Computed values

Formula; Case; Functional; Remark; IR band intensity per simulation cell (electric field along the surface normal) [km/mol]
α-cristobalite SiO2(101) with 4.9 single silanols per nm²; band of the Hf-Cl stretch of Cl bonded to Hf (one mode per cell) at the reacting site after the step Hf-O-H* + HfCl4 → Hf-O-HfCl3* + HCl (earlier: HfCl4 binds at O-H and loses Cl as HCl, then H2O replaces the grafted group's Cl with OH, releasing HCl (three times)), 1.6 nm² cell; r²SCAN+rVV10; "not checked against measurements; the product may have lower forms; less sure, as it couples to atoms that were held"; 0.3
AlN(10-10), with one NH2 on each top Al and one H on each top N; "band of the N-C stretch of CH3 bonded to N (mixed with the N-C stretch of CH2 bonded to C and N; C-C stretch of CH3 bonded to C; the highest in wavenumber of 3 such; one mode per cell) at the reacting site after the step N-H* + Hf(NEtMe)4 → N-Hf(NEtMe)3* + HNEtMe, 0.9 nm² cell"; r²SCAN+rVV10; "not checked against measurements; noisy force constants; the product may have lower forms"; 0.9